DFT results

LAK on r2SCAN geometries gives an In atom (neighbours O at 2.12, 2.15, 2.17, 2.17 and 2.31 Å; nearest metal Zn at 3.09 Å; 4.99 Å from the defect) at an O vacancy (charge +1; the missing O was bonded to 2 In and 1 Ga; nearest metals Ga at 1.9 Å, In at 2.1 Å, In at 3.0 Å, Ga at 3.7 Å and Ga at 3.7 Å) in amorphous InGaZnO4 (a-InGaZnO4) (remark: not checked against measurements; a learned potential made the glass; it may ionize in a larger cell; the isotropic part lacks core polarization; this form is never the stable one in HSE06) an a_iso(¹¹⁵In) of 181 MHz, a ¹¹⁵In HFCC (smallest-magnitude principal component) of 178 MHz, a ¹¹⁵In hyperfine coupling tensor principal component (intermediate in magnitude) of 178 MHz and a ¹¹⁵In HFCC (largest-magnitude principal component) of 185 MHz.